First-principles data

Task: estimate the MACE-MPA-0 (machine-learned potential) result for FeCr4 (010) (C2/m, no. 12) (8.0-Å-thick slab).
Answer: E_surf 2.75 J/m2

Q: What does r2SCAN give for ZnAg4Mg2Ba (11-20) (R-3m, no. 166) (6.9-Å-thick slab)?
A: The E_surf is 0.71 J/m2.

Q: What does mBEEF give for Ir3Sc4 (0001) (R-3m, no. 166) (21.9-Å-thick slab) (remark: doubtful: it includes the strain energy of another functional's geometry)?
A: The E_surf is 1.08 J/m2.

Q: What does r²SCAN+rVV10 give for Al3GaP2As2 (11-20) (P3m1, no. 156) (5.9-Å-thick slab)?
A: The E_surf is 0.99 J/m2.

Task: estimate the PBEsol result for InPt2Ba (10-10) (P6_3/mmc, no. 194) (12.0-Å-thick slab).
Answer: E_surf 1.29 J/m2

Task: estimate the PBEsol result for Hf2Se3 (010) (P2_1/m, no. 11) (5.5-Å-thick slab).
Answer: E_surf 0.91 J/m2

Q: What does vdW-DF give for ThCr2Si2-type Ru2BaAs2 (101) (7.8-Å-thick slab) (remark: doubtful: it includes the strain energy of another functional's geometry)?
A: The E_surf is 1.17 J/m2.

Task: estimate the vdW-DF3-opt1 result for ordered W0.5Mo0.5Ge2 (110) (P4/mmm, no. 123) (9.3-Å-thick slab) (remark: doubtful: it includes the strain energy of another functional's geometry).
Answer: E_surf 1.95 J/m2